DFT results

According to r²SCAN, TaNb2Au6Al3 in Cmmm has a DOS near EF (about ±0.4 eV) of 0.465 states/eV per atom.
According to HSE, In2La in Imma (remark: doubtful: the average over energy may be far from the value at the Fermi level itself, and can even change the other way) has a DOS near EF (about ±0.4 eV) of 0.551 states/eV per atom.
According to HSE, AlNbTi2C2 in P63mc has a DOS near EF (about ±0.4 eV) of 0.266 states/eV per atom.
At the LDA level, Pt9Ti2Hf in P-3m1 shows a DOS near EF (about ±0.4 eV) of 0.625 states/eV per atom.
According to r²SCAN, Cu5Rh in P2/m has a DOS near EF (about ±0.4 eV) of 0.527 states/eV per atom.
At the TPSS level, cubic NbBaO3 shows a DOS near EF (about ±0.4 eV) of 0.255 states/eV per atom.
According to r²SCAN, CoAl5Ta2 in Cmmm (remark: not the ground state) has a DOS near EF (about ±0.4 eV) of 0.500 states/eV per atom, a DOS spin polarization near EF of -27.45 %, a highest zone-center phonon frequency of the computed cell of 385.9 cm-1, a maximum spin magnetic moment on a single atom of 2.061 μ_B and a ΔH_mix relative to TaAl3 (I4/mmm) and TaCo3 (I4/mmm) of 85.51 meV/atom.
At the MS0 level, Ga2Mn4VTa in I4/mmm (remark: doubtful) shows a DOS near EF (about ±0.4 eV) of 0.391 states/eV per atom, a DOS spin polarization near EF of -81.83 % and a maximum spin magnetic moment on a single atom of 1.399 μ_B.